PBE+D3 predicts that the Li$_2$Ga$_2$Se$_3$S(010) surface (space group Cm) (7.9 Å thick layer) has an electron affinity of 4.26 eV. PBEsol predicts that a neutral Te-on-Cr antisite in a sheet of GeCrTe3 (30-atom cell) has a work function of 4.50 eV. HSEsol gives CdHgSSe (space group R3m) a calculated smallest direct gap of 0.661 eV. PBEsol gives the (010) facet of Nb2WCN2 (space group Amm2) (17.7 Å slab) a work function of 3.49 eV. PBEsol gives a neutral P antisite on the Sb site in Al$_4$N$_2$SbP (space group Pm) (32-atom cell, μ$_i$ = μ$_i$(pure element)) (remark: doubtful: it includes the strain energy of another functional's geometry) a defect formation energy of -1.43 eV. PBEsol predicts that a neutral vacant O site (site 1 of 4) in YScSi$_2$O$_7$ (space group C2) (33-atom cell, μ$_i$ = μ$_i$(pure element)) has a defect formation energy of 6.03 eV. PBE predicts that Ba$_2$TiMnO$_6$ (space group P4/mmm) (remark: not the ground state) has a net moment of 0.30 μB/atom. HSE03 gives the trigonal tellurium(10$\bar{1}$1) surface (18.9 Å thick layer) (remark: doubtful: the cells may differ in a second way, such as a distortion that only some of them made, so their differences needn't come from the stated change) a work function of 4.99 eV. In experiments on Te (P3121), the work function is 4.73 eV (thermal work function).